First-principles data

CH₂CH₂I adsorbate on Ir(111) precovered with acetylacetonate (acac) at an areal density of 3.1 nm⁻², 1.61 nm² cell, acac: acetylacetonate | RPBE//rev-vdW-DF2 (remark: the same calculation in rev-vdW-DF2 missed its lab check on clean surfaces; the layer rearranges into a higher form than its reference, and a lower one may exist; an adsorbed state may be short-lived; the layer has a lower arrangement that the search missed; the search may have missed a lower arrangement of the layer; the clean surface's cell may differ in width) | change in adsorption energy from the clean surface (positive if weaker) 1.28 eV
HCHO adsorbed on Ru(0001) precovered with 1.9 chd per nm², 1.59 nm² cell, chd: 1,3-cyclohexadiene | r2SCAN+rVV10//rev-vdW-DF2 (remark: the same calculation in rev-vdW-DF2 missed its lab check on clean surfaces; the clean surface's cell may differ in width) | change in adsorption energy from the clean surface (positive if weaker) 0.04 eV
SiH2Cl2 adsorbed on Si-terminated CoSi2(111) precovered with 3.4 (EtCp) per nm², 1.49 nm² cell | optB88-vdW//rev-vdW-DF2 (remark: the same calculation in rev-vdW-DF2 missed its lab check on clean surfaces; the layer has a lower arrangement that the search missed; the clean surface's cell may differ in width) | change in adsorption energy from the clean surface (positive if weaker) -0.10 eV
Mo(PhEt)2 adsorbed on Mo(321) precovered with 7.8 O per nm², 1.67 nm² cell, PhEt: ethylbenzene | r2SCAN+rVV10//rev-vdW-DF2 (remark: the same calculation in rev-vdW-DF2 missed its lab check on clean surfaces; a pose with a barely broken bond is lower; an adsorbate's ring lies on the surface, and has nearly left its metal; an adsorbed state may be short-lived; it binds differently on the clean surface) | change in adsorption energy from the clean surface (positive if weaker) 3.32 eV